Calculations on the complex formed by a N-on-O substitution and a F-on-O substitution in theta-Al2O3 (C2/m) (charge -1, spin 1/2, on the O site with 3 Al at a mean 1.83 Å and the O site with 4 Al at a mean 1.93 Å, about C1 symmetry, nucleus: O with 4 Al at 1.80 to 1.98 Å, 1.8 Å from the atom with the most spin) with DFT-HSE06 (remark: this charge is never the stable one) yield an isotropic ¹⁷O hyperfine coupling a of -74.4 MHz, an axial ¹⁷O hyperfine coupling b (A∥ = a + 2b) of -4.74 MHz, a quadrupole coupling eQVzz/h of ¹⁷O of -0.39 MHz, a field-gradient asymmetry η of 0.80, a net spin on the atom (in its Voronoi cell) of 0.045 electrons and a net s spin on the atom (in its PAW sphere) of 0.008 electrons. With r2SCAN on HSE06 geometries, we obtain for F on O's site next to N on O's site in monoclinic ZrO2 (P21/c) (charge +1, spin 1/2, on the O site with 3 Zr at a mean 2.09 Å and the O site with 3 Zr at a mean 2.09 Å, about C1 symmetry, nucleus: O with 3 Zr at 2.05 to 2.19 Å, 2.8 Å from the atom with the most spin) (remark: this charge is never the stable one; in a test radical the isotropic part was over 25% off the all-electron value) an isotropic ¹⁷O hyperfine coupling a of -11.6 MHz and an axial ¹⁷O hyperfine coupling b (A∥ = a + 2b) of -5.93 MHz. With DFT-HSE06, we obtain for the complex formed by an Y-on-Hf substitution and a Ta-on-Hf substitution in monoclinic HfO2 (charge +1, spin 1/2, about C1 symmetry, nucleus: O with 3 Hf at 2.06 to 2.17 Å, 2.6 Å from the atom with the most spin) an isotropic ¹⁷O hyperfine coupling a of -17.5 MHz, an axial ¹⁷O hyperfine coupling b (A∥ = a + 2b) of -17.0 MHz, a quadrupole coupling eQVzz/h of ¹⁷O of -1.51 MHz, a field-gradient asymmetry η of 0.71, a net spin on the atom (in its Voronoi cell) of 0.100 electrons and a net s spin on the atom (in its PAW sphere) of 0.003 electrons. Calculations on the complex formed by a La-on-Zr substitution and a La-on-Hf substitution in HfZrO4 (Pc) (polar orthorhombic phase, Hf and Zr in alternate (001) planes, charge -1, spin 1/2, about C1 symmetry, nucleus: O with 1 Hf at 1.99 Å, 1 Zr at 2.15 Å, 1 O at 2.26 Å and 1 La at 2.57 Å, 2.26 Å from the atom with the most spin) with DD-PBE0 on HSE06 geometries (remark: this charge is never the stable one; the defect's images may have set the spin's place) yield an isotropic ¹⁷O hyperfine coupling a of -43.4 MHz, an axial ¹⁷O hyperfine coupling b (A∥ = a + 2b) of -64.8 MHz, a quadrupole coupling eQVzz/h of ¹⁷O of -6.78 MHz and a net spin on the atom (in its Voronoi cell) of 0.404 electrons. With DD-PBE0 on HSE06 geometries, we obtain for a Fe-on-Ge substitution in tetragonal GeO2 (charge 0, spin 1, about D2h symmetry, nucleus: O with 1 Fe at 1.87 Å and 2 Ge at 1.87 to 1.91 Å, 1.87 Å from the atom with the most spin, mean of 4 alike) an isotropic ¹⁷O hyperfine coupling a of -1.04 MHz, an axial ¹⁷O hyperfine coupling b (A∥ = a + 2b) of -5.92 MHz, a quadrupole coupling eQVzz/h of ¹⁷O of 7.57 MHz and a net spin on the atom (in its Voronoi cell) of 0.012 electrons. With r2SCAN on HSE06 geometries, we obtain for the complex formed by a Hf-on-Si substitution and a Hf-on-Si substitution in alpha-quartz SiO2 (P3221) (charge +1, spin 1/2, about C1 symmetry, nucleus: O with 1 Si at 1.61 Å and 1 Hf at 1.90 Å, 2.51 Å from the atom with the most spin) (remark: in a test radical the isotropic part was over 25% off the all-electron value) an isotropic ¹⁷O hyperfine coupling a of -9.64 MHz and an axial ¹⁷O hyperfine coupling b (A∥ = a + 2b) of -11.1 MHz. Calculations on Tc on Ti's site in tetragonal SrTiO3 (I4/mcm) (charge -1, spin 1, about C2h symmetry, nucleus: O with 1 Ti at 1.86 Å, 1 Tc at 2.02 Å and 4 Sr at 2.75 to 2.80 Å, 2.02 Å from the atom with the most spin, mean of 2 alike) with PBEsol on HSE06 geometries (remark: some of the distortion may be the host's own) yield an isotropic ¹⁷O hyperfine coupling a of 1.31 MHz, an axial ¹⁷O hyperfine coupling b (A∥ = a + 2b) of 1.60 MHz, a quadrupole coupling eQVzz/h of ¹⁷O of -1.86 MHz and a net spin on the atom (in its Voronoi cell) of 0.048 electrons. Calculations on Fe on La's site in hexagonal La2O3 (P-3m1) (charge +3, spin 2, about C1 symmetry, nucleus: O with 5 La at 2.61 to 2.81 Å and 4 O at 2.87 to 2.95 Å, 3.43 Å from the atom with the most spin) with DD-PBE0 on HSE06 geometries (remark: this charge is never the stable one; a lower, rearranged state exists) yield an isotropic ¹⁷O hyperfine coupling a of -10.0 MHz, an axial ¹⁷O hyperfine coupling b (A∥ = a + 2b) of -32.1 MHz, a quadrupole coupling eQVzz/h of ¹⁷O of -15.9 MHz and a net spin on the atom (in its Voronoi cell) of 0.901 electrons. With r2SCAN on HSE06 geometries, we obtain for the complex formed by a Sc-on-Mg substitution and a Ga-on-Mg substitution in MgO (Fm-3m) (charge -1, spin 1/2, about C2v symmetry, nucleus: O with 5 Mg at 2.04 to 2.15 Å and 1 Ga at 2.19 Å, 4.54 Å from the atom with the most spin, mean of 2 alike) (remark: in a test radical the isotropic part was over 25% off the all-electron value) an isotropic ¹⁷O hyperfine coupling a of 12.5 MHz and an axial ¹⁷O hyperfine coupling b (A∥ = a + 2b) of 1.21 MHz. With PBEsol on HSE06 geometries, we obtain for a Co-on-Ti substitution in rutile TiO2 (charge +2, spin 3/2, about Cs symmetry, nucleus: O with 3 Ti at 1.91 to 2.01 Å, 4.36 Å from the atom with the most spin, mean of 2 alike) (remark: a lower, rearranged state exists) an isotropic ¹⁷O hyperfine coupling a of -0.68 MHz, an axial ¹⁷O hyperfine coupling b (A∥ = a + 2b) of -1.32 MHz, a quadrupole coupling eQVzz/h of ¹⁷O of 0.92 MHz and a net spin on the atom (in its Voronoi cell) of 0.024 electrons.